Calculated properties

interstitial copper at the (11-22) twin boundary in TaN (WC structure type), most stable site, one solute atom per 0.84 nm² by r2SCAN meta-GGA -> shortest Cu-N distance from the solute 1.93 Å, shortest Cu-Ta distance from the solute 2.48 Å, Bader charge of the Cu solute -0.42 e, Voronoi volume of the Cu solute 14.7 Å³